formula, functional, activation barrier for impurity exchange with a neighbouring vacancy [eV], ΔV_rel(solute) [Å^3], attempt frequency [THz], log10 impurity diffusivity [cm^2/s]
isolated Mg atom in bulk Al at a temperature of 300 °C, VASP (PBE), 0.429, 5.06, 5.24, -12.27